Computed values

## CdNi2Br6, free-standing 2D crystal, +2% in-plane uniaxial strain perpendicular to the shortest lattice vector, other dimensions fixed
PBEsol results
largest spin moment on one atom: 1.343 μB
energy relative to the unstrained cell: 1.818 meV/atom
uniaxial stress, positive in tension: 0.819 N/m

## manganese metal [Im-3m, #229]
CHGNet 0.3.0 (machine-learned potential) results
elastic constant C11: 141.0 GPa
elastic constant C12: 151.4 GPa
elastic constant C44: 49.86 GPa